DFT results

When AlN (+1% uniaxial strain along [11-20]) is calculated with DFT-LDA, the E_strain is 1.025 meV atom⁻¹ and the tension-positive uniaxial stress is 3.154 GPa. We ran PET-OMAD-S+D3(BJ) (machine-learned potential) on ZrSn3S8 (space group R-3m) (+1.5% biaxial strain in the (0001) plane) and found that its E_strain is 3.070 meV atom⁻¹ and its direction-averaged in-plane stress σip (positive for tension) is 1.463 GPa. When InP (+1.2% biaxial strain in the (110) plane) is calculated with DFT-LDA, the E_strain is 3.012 meV atom⁻¹ and the direction-averaged in-plane stress σip (positive for tension) is 1.618 GPa. When Li4TaBiNb2O12 (space group R3, #146) (-1.5% uniaxial strain along [0001]) is calculated with rev-vdW-DF2 (remark: doubtful: it includes the strain energy of another functional's geometry), the E_strain is 3.068 meV atom⁻¹. When InAlO3 (space group P63/mmc) (+1% biaxial strain in the (0001) plane) is calculated with MACE-MPA-0 (machine-learned potential), the E_strain is 2.100 meV atom⁻¹ and the direction-averaged in-plane stress σip (positive for tension) is 2.935 GPa. We ran CHGNet 0.3.0 (machine-learned potential) on Ta3SnS6 (space group P6_3/mcm, #193) (-2% biaxial strain in the (0001) plane) and found that its E_strain is 7.403 meV atom⁻¹ and its direction-averaged in-plane stress σip (positive for tension) is -2.854 GPa. We ran PBE+D3(BJ) on TaNb2VO10 (space group Pm, #6) (+1.5% uniaxial strain along [100]) and found that its E_strain is 1.269 meV atom⁻¹ and its tension-positive uniaxial stress is 2.265 GPa. We ran GGA-PBE on Si3Sn (space group P-4m2, #115) (-0.8% biaxial strain in the (001) plane) and found that its E_strain is 1.306 meV atom⁻¹ and its direction-averaged in-plane stress σip (positive for tension) is -1.048 GPa.